Simulation summary

| Compound | Space group | Case | Method | Result |
|---|---|---|---|---|
| Ba2AgAs | R3m | - | DFT (PBEsol) | computed energy band gap 0.66 eV |
| ordered Mg0.5Zn0.5BeS2 | P-42m | - | PET-OMat-S (machine-learned potential) | GH 37.24 GPa; Hill Young's modulus EH 95.76 GPa; C11 105.7 GPa; C12 54.93 GPa; C13 57.57 GPa; C33 119.8 GPa |
| Mg2BeS3 | Cc | - | PBEsol+D3(BJ) | volume 18.8 Å^3/atom |
| Sr2ZrTiO6 | C2/m | - | DFT (PBEsol) | heat of formation -3.31 eV per atom |
| PdNiF6 | R-3 | +1.5% shear strain between [0001] and [11-20] | r2SCAN meta-GGA | frequency of the lowest Γ-point optical mode (negative values denote imaginary frequencies) 161.2 cm-1 |
| ordered SnS0.2Se0.2Te0.6 | Cm | - | DFT (PBEsol) | ρ_calc 6.353 g/cm3; lattice parameter a 7.492 angstrom; unit-cell edge length b 4.327 angstrom; unit-cell parameter c 17.71 angstrom; conventional-cell β 98.12 degrees; mean first-shell distance at the Sn site 3.055 angstrom |
| CoTe5 | P2/m | - | DFT (PBEsol) | lattice parameter a 3.873 angstrom; unit-cell edge length b 5.878 angstrom; unit-cell parameter c 7.414 angstrom; ρ_calc 7.067 g/cm3; average distance from each atom to its closest neighbor 2.756 angstrom; conventional-cell β 104.0 degrees |
| ordered Nb0.5Ta0.5Mo2 | Cmm2 | - | DFT (PBEsol) | bulk modulus B0 251 GPa |
| Ag2SrCdCl6 | R3 | - | DFT (PBEsol) | frequency of the lowest Γ-point optical mode (negative values denote imaginary frequencies) 43.27 cm-1; average electronic part of the relative permittivity 3.804; static refractive index n(0) averaged over directions 1.950 |
| ordered Cs0.5Rb0.5Te | Pmc2_1 | +2% biaxial strain in the (001) plane, other dimensions held | r2SCAN meta-GGA | computed smallest direct gap 1.389 eV |
| CsInF2Cl2 | P4/mmm | - | DFT (PBEsol) | total (electronic + ionic) dielectric constant 6.9 |
| OsSi4Sb4 | P1 | - | r2SCAN meta-GGA | volume 23.0 Å^3/atom |
| KSi | P3m1 | - | rev-vdW-DF2 | heat of formation 0.04 eV per atom |
| Hf5Ga2C3 | R-3m | at 8 GPa | TASK | electronic DOS in a window of about ±0.2 eV centered on the Fermi energy 0.197 states/eV per atom |
| Fr4AgBr3 | Cmmm | - | r2SCAN meta-GGA | volume 53.2 Å^3/atom |
| TiGeO4 | I-4m2 | +2.4% biaxial strain in the (001) plane, other dimensions held | DFT (PBEsol) | total energy per atom referenced to zero strain 15.83 meV atom⁻¹; avg. in-plane stress (+ = tension) 9.396 GPa |